ordered In0.4Al0.6As0.8Sb0.2 (Imm2, #44) was studied in r2SCAN, where its heat of formation equals -0.45 eV/atom.

Within rSCAN, Cu2BiSbS2Cl4 (Amm2, #38) is found to have an average electron effective mass of 0.46 mₑ.

Sr3PbO4 (Pm-3m, #221) was studied in r2SCAN, where its cell volume per atom equals 17.3 Å3/atom.

Cs2KInF6 (Fm-3m) (on the lattice of Cs2KNiF6) was studied in PBEsol, where its Poisson's ratio from the Hill-averaged bulk and shear moduli equals 0.340, its polycrystalline longitudinal sound velocity equals 4.386 km/s, its isotropic aggregate V_S equals 2.162 km/s and its elastic-constant Debye temperature T_D equals 278.8 K.